With r2SCAN, we obtain for GdGe17Si6O47F (P1, #1) an incompressibility of 38 GPa. Calculations on IrS2 (P-3m1, #164) with r2SCAN yield an incompressibility of 69 GPa.